pristine Au(111), ordered monolayer of the sulfonic acid C4H10O3S (R-SO3H → RSO3* + ½ H2, R = butyl) / optB88-vdW on rev-vdW-DF2 geometries (remark: this kind of calculation missed its lab check; without the herringbone reconstruction) / most favourable monolayer density in terms of energy per molecule (of 3.43, 3.92 and 4.58) 4.58 molecules/nm²
SiO2/Si(001), Si dangling bond (backed by three Si, a model of the Pb1 centre) with P in place of the Si (charge 0; 0.6 Å into the Si from the interface; nearest its centre are P at 0.0 Å, Si at 2.3 Å and Si at 2.3 Å) in a stack / PBEsol on HSE06 geometries (remark: atoms' shifts narrowly missed their lab check; one small model of the interface) / initial-state Si 2p binding energy shift due to the defect, for a single atom 3.7 Å from the defect centre -0.06 eV / defect-induced Si 2p core-level binding energy shift (initial-state approximation, mean of 2 atoms at 3.8 Å from the defect centre) -0.03 eV / defect-induced Si 2p core-level binding energy shift (initial-state approximation, mean of 3 atoms at 3.9 Å from the defect centre) 0.04 eV / initial-state Si 2p binding energy shift due to the defect, for a single atom 4.0 Å from the defect centre 0.05 eV
Mn-decorated Σ3(112)/[1-10] STGB in fcc-Ir, replacing Ir, 1.38 solute atoms per nm² / LDA + Landauer transport (remark: the same calculation in r2SCAN missed its lab check on pure metals' clean boundaries; what a magnetic solute adds depends strongly on the functional; may not be converged) / RA of the spin-up channel alone 1.15 fΩ m² / spin-down areal resistance 1.24 fΩ m²
aqueous cleavage of the Si-Si bond of SiH-Si at a corner of a ten-atom cage cut from silicon and capped with H, as on a (111) face (a cluster model of silicon) by F⁻ with NH4⁺, 3 more waters included explicitly, 1 mol dm⁻³ etchant with its components already associated, proceeds directly with no adduct / r2SCAN-D4/SMD//B3LYP-D4 (remark: this method missed its lab check; rough, as its top isn't a saddle; B3LYP-D4 and ωB97M-V disagree, so the saddle may be misplaced) / ΔG‡ at 25 °C (maximum rise in G from the reactants or any prior minimum) 120.4 kJ mol⁻¹ / log10 of the Eyring rate constant per bond (s⁻¹) at 25 °C and 1 M preassociated etchant -8.3